First-principles data

Compound & Space group & System & Method & Remark & Result \\
\hline
gaseous MoCl5(NCO) & - & name: pentachloro(isocyanato)molybdenum & G0W0@ωB97X-D3(BJ)//ωB97X-D3(BJ) & not checked against measurements & binding energy of occupied level 1 (counted from the highest, with levels of like energy grouped) 10.9 eV; binding energy of occupied level 2 (counted from the highest, with levels of like energy grouped) 11.0 eV; binding energy of occupied level 3 (counted from the highest, with levels of like energy grouped) 11.6 eV; binding energy of occupied level 4 (counted from the highest, with levels of like energy grouped) 11.7 eV; binding energy of occupied level 5 (counted from the highest, with levels of like energy grouped) 11.7 eV; binding energy of occupied level 6 (counted from the highest, with levels of like energy grouped) 12.0 eV \\
bare Cu(110) & - & ordered monolayer of the carboxylic acid C9H18O2 (R-COOH → RCOO* + ½ H2, R = octyl), 5.58 molecules per nm², 1 per cell & BEEF-vdW on rev-vdW-DF2 geometries & this kind of calculation missed its lab check; such changes were mostly too negative; a thicker slab binds a little more weakly & change in work function on coating 0.10 eV \\
bare GaN(10-10) & - & Sn atom (bonded to 4 N, and to N of the surface) of intact adsorbed Sn(NMe2)4, coverage 1.01 per nm² & HSE06 ΔSCF on r²SCAN+rVV10 geometries & its lab check passed, but had no case like this; its calibration, in a metal, may not carry over & core-level Sn 3d5/2 binding energy (from the vacuum level of the adsorbate-free surface, calibrated to one measured line) 491.61 eV \\
α-cristobalite SiO2(101) surface with 4.9 single silanol groups per nm² & - & band of the O-H stretch of hydrogen-bonded OH bonded to Si (one mode per cell) at the reacting site before the step Zn-O-H* + HfCl4 → Zn-O-HfCl3* + HCl (earlier: ZnMe2 binds at O-H and loses Me as CH4, then H2O replaces the grafted group's Me with OH, releasing CH4), 1.6 nm² cell & rev-vdW-DF2 & - & mean length of the stretching bonds 1.013 Å \\
2H-MoS2 (P63/mmc) with a substitutional N_S density of 7.7×10²⁰ cm⁻³ (2.08% of the S sublattice) & - & bulk layered crystal, periodic array of neutral dopants, at the undoped r2SCAN+rVV10 lattice, no spin-orbit coupling & TASK on r²SCAN+rVV10 geometries & the same calculation in HSE06 missed its lab check; the band edge that is followed isn't the host's outermost in this method & calculated change in the band gap on doping (between the host-like band edges) -0.122 eV \\
reaction SF5Br(g) + e⁻ → SF5⁺(g) + Br(g) + 2e⁻ & - & - & CCSD(T)//ωB97X-D3(BJ) & not checked against measurements & thermochemical threshold energy at 0 K 11.46 eV \\
freestanding (101)-oriented tetragonal Hf0.5Zr0.5O2 (P42/nmc) thin film with a thickness of 2 cation layers & - & indexed on a 3.6 × 3.6 × 5.2 Å cell, Hf and Zr in alternate planes, with 4 H2O taken up on each face per 45 Å² cell & r²SCAN on r²SCAN+rVV10 geometries & not checked against measurements; it may have no barrier to the lower form; only metastable & energy relative to the bulk monoclinic (P21/c) phase and free H2O at 0 K -135.2 meV per cation \\
beta-Ga2O3 & C2/m & Be on Ga's site next to Mg on Ga's site, charge -1, spin 1/2, on the Ga site with 4 O at a mean 1.84 Å and the Ga site with 6 O at a mean 2.00 Å, about C1 symmetry & DD-PBE0 on HSE06 geometries & - & net spin on all the Be atoms -0.01 electrons; net spin on all the Ga atoms -0.01 electrons; net spin on all the Mg atoms 0.00 electrons; net spin on all the O atoms 1.03 electrons \\